monoclinic zirconia in No. 14, La incorporated on the Zr sublattice neighboring Ta incorporated on the Zr sublattice, charge -1, spin 1/2, about C1 symmetry, nucleus: Zr with 7 O at 2.05 to 2.27 Å, 3.41 Å from the atom with the most spin | HSE06 (remark: not checked against measurements) | quadrupole coupling eQVzz/h of ⁹¹Zr: -23.6 MHz | field-gradient asymmetry η: 0.15
HfZrO4 in Pc, Sc on Hf's site next to Y on Zr's site, polar orthorhombic phase, Hf and Zr in alternate (001) planes, charge -1, spin 1/2, about C1 symmetry, nucleus: Zr with 7 O at 1.99 to 2.27 Å, 3.13 Å from the atom with the most spin | HSE06 (remark: this charge is never the stable one) | quadrupole coupling eQVzz/h of ⁹¹Zr: 29.7 MHz | field-gradient asymmetry η: 0.57 | net spin on the atom (in its Voronoi cell): -0.005 electrons | net s spin on the atom (in its PAW sphere): -0.001 electrons | net d spin on the atom (in its PAW sphere): -0.003 electrons